r2SCAN predicts that the (11-21) surface of LaIr3Ge2 [P6/mmm] (ending in half a plane of Ir over LaIr2Ge2) has an electron work function of 4.29 eV.